First-principles data

Compound	Symmetry	Case	Method	Remark	Result
ZnInGaO4	R3m	substitutional Er impurity at the Zn site	HSE06	a further charge may be stable; this method missed its lab check	maximum stable charge state 1 e; lower limit of the stable charge states 0.00 e
OH-covered SiO2 (101) surface (α-cristobalite model) with 4.9 (Si-O)3Si-OH groups per nm²	-	etch step (*NH)(*O)2SiF + H2O(g) → (*O)2SiF(OH) + *NH2 (H2O breaking the Si-N back bond; NH in place of one of the site's O neighbours), surface unit cell of 1.63 nm²	RPBE//r2SCAN+rVV10	not checked against measurements	E_ads of the reactant prior to reaction (more negative = stronger binding) -0.32 eV; best-site reaction energy, ΔEr, with the separated reactants as the zero of energy 0.70 eV